Calculated properties

gas-phase reaction SbH2I → SbH2 + I; a collision-limit estimate on CCSD(T)//PBE0-D3(BJ) (remark: not checked against measurements); upper-bound log10 k(p→∞) at 200 °C, with k in s⁻¹ -6.6; upper-bound log10 k(p→∞) at 300 °C, with k in s⁻¹ -2.7; upper-bound log10 k(p→∞) at 400 °C, with k in s⁻¹ 0.0
gas-phase reaction AlMe3 → AlMe2 + Me; a collision-limit estimate on PBE0-D3(BJ) (remark: not checked against measurements); upper-bound log10 k(p→∞) at 200 °C, with k in s⁻¹ -18.6; upper-bound log10 k(p→∞) at 300 °C, with k in s⁻¹ -12.2; upper-bound log10 k(p→∞) at 400 °C, with k in s⁻¹ -7.7